[r²SCAN] Li₁₆Cu₅Al₁₁ (space group P4̄m2): least plasma energy over polarisations = 5.29 eV, ratio of the second-greatest to the greatest of the three principal plasma energies = 1, share of sunlight that a flat surface absorbs = 29 %, transmittance of daylight through a film 10 nm thick = 64 %, plasmonic quality −ε1/ε2 at 633 nm = 1.94, reflectance at 633 nm = 70 %
[r²SCAN] Li₃Ge (space group P6₃/mcm): least plasma energy over polarisations = 1.92 eV, ratio of the second-greatest to the greatest of the three principal plasma energies = 0.25, share of sunlight that a flat surface absorbs = 35 %, transmittance of daylight through a film 10 nm thick = 31 %, plasmonic quality −ε1/ε2 at 532 nm = 0.84, reflectance at 532 nm = 70 %
[r²SCAN] MgZrTi₂N₄ (space group P4/mmm): least plasma energy over polarisations = 5.45 eV, ratio of the second-greatest to the greatest of the three principal plasma energies = 0.95, share of sunlight that a flat surface absorbs = 48 %, transmittance of daylight through a film 200 nm thick = 5 %, plasmonic quality −ε1/ε2 at 555 nm = 0.00, reflectance at 555 nm = 17 %
[r²SCAN] CaTmS₂ (space group Fd3̄m): least plasma energy over polarisations = 4.63 eV, ratio of the second-greatest to the greatest of the three principal plasma energies = 1, share of sunlight that a flat surface absorbs = 42 %, transmittance of daylight through a film 200 nm thick = 7 %, plasmonic quality −ε1/ε2 at 555 nm = 0.15, reflectance at 555 nm = 21 %
[r²SCAN] Ba₂TaMoO₆ (space group P4/mmm): least plasma energy over polarisations = 0.02 eV, ratio of the second-greatest to the greatest of the three principal plasma energies = 1, share of sunlight that a flat surface absorbs = 65 %, transmittance of daylight through a film 10 nm thick = 58 %, plasmonic quality −ε1/ε2 at 633 nm = 0.44, reflectance at 633 nm = 61 %
[r²SCAN] NaMgPb (space group P4/nmm): least plasma energy over polarisations = 1.60 eV, ratio of the second-greatest to the greatest of the three principal plasma energies = 1, share of sunlight that a flat surface absorbs = 46 %, transmittance of daylight through a film 10 nm thick = 36 %, plasmonic quality −ε1/ε2 at 300 nm = 1.05, reflectance at 300 nm = 65 %
[r²SCAN] Lu5Zr2TiN8 (space group C2/m): least plasma energy over polarisations = 5.16 eV, ratio of the second-greatest to the greatest of the three principal plasma energies = 1, share of sunlight that a flat surface absorbs = 49 %, transmittance of daylight through a film 200 nm thick = 10 %, plasmonic quality −ε1/ε2 at 555 nm = 0.00, reflectance at 555 nm = 10 %
[r²SCAN] LiZrSe2 (space group P-3m1): least plasma energy over polarisations = 1.69 eV, ratio of the second-greatest to the greatest of the three principal plasma energies = 1, share of sunlight that a flat surface absorbs = 62 %, transmittance of daylight through a film 200 nm thick = 2 %, plasmonic quality −ε1/ε2 at 555 nm = 0.00, reflectance at 555 nm = 32 %